Calculated properties

A C atom (in CH3Cl3Mo; bonded to 3 H and Mo) of the adsorbed product of the step O-MoCl4* + AlMe3 → O-MoMeCl3* + AlMe2Cl (earlier: MoCl5 binds at O-H and loses Cl as HCl) on α-cristobalite SiO2(101) surface with 4.9 single silanol groups per nm² (adsorption density 0.61 nm⁻²) was studied in HSE06 ΔSCF on r2SCAN+rVV10 geometries (remark: its lab check passed, but had no case like this; the product may have lower forms), where its BE(C 1s) relative to E_vac of the surface prior to adsorption (single-line experimental calibration) equals 290.20 eV.